Computed values

Within HISS, a Ge dangling bond (backed by two Ge and one O) with added OH near the interface of GeO2 on Ge(001) (0.8 Å into the Ge from interface 1) (remark: one site in one model; shallow levels aren't counted; a lower structure may be missing; the passivant also bonds to other atoms; its depth differs with its charge) is found to have a charge state stable for all Fermi levels in the Ge band gap of 0.00 e.